Computed values

We ran r²SCAN+rVV10 on Mg3 on θ-TaN(0001) terminated by a full NH layer in place of the next N (unreacted with the surface) (remark: this method missed its lab check; rests on an intact structure that is metastable against reacting with the surface; the program warned about an electronic state; the slab's magnetism may be an artefact; an idealized termination) and found that its energy of the heaped or upright form relative to the flat-lying form is 0.56 eV. When Ti_6/ML-MoTe2 (ML = monolayer) (unreacted with the surface) is calculated with r²SCAN+rVV10 (remark: this method missed its lab check; the flat form isn't level), the energy of the heaped or upright form relative to the flat-lying form is -1.66 eV.